[DFT (r2SCAN)] V_O + 2 H near the a-ZrO2/a-Al2O3 interface, distance from interface 1 into the amorphous Al2O3: 0.1 Å (remark: one site in one model; not checked against measurements): binding energy (positive if bound) relative to 2 separate atoms of interstitial H 4.7 Å into the amorphous Al2O3 (Fermi level at the CBM of amorphous ZrO2) = 0.68 eV